First-principles data

Calculations on La2Ir3ZnSb4 [P-4m2] with r²SCAN yield a states at the Fermi level of 0.45 per eV per atom. Calculations on Cu1 Ni5 [P4/mmm] with r²SCAN yield a states at the Fermi level of 1.13 per eV per atom. Calculations on Am2 Se4 Sr1 [I-42d] with r2SCAN+rVV10 yield a states at the Fermi level of 0.71 per eV per atom. Calculations on Ag1 Au1 La1 Sn1 [F-43m] with r²SCAN yield a states at the Fermi level of 0.41 per eV per atom.